First-principles data

With r2SCAN+rVV10, we obtain for monolayer SnTe in the SnS structure (at -2% strain along the armchair axis with the other axis held, uniform polarization reversal at fixed lattice) (remark: not checked against measurements) a polarisation switching barrier of 0.90 meV per 4-atom cell.
Calculations on an SnS-type monolayer of GeS (at +4% strain along the armchair axis with the other axis held, uniform polarization reversal at fixed lattice) with LDA (remark: not checked against measurements) yield a polarisation switching barrier of 151.71 meV per 4-atom cell.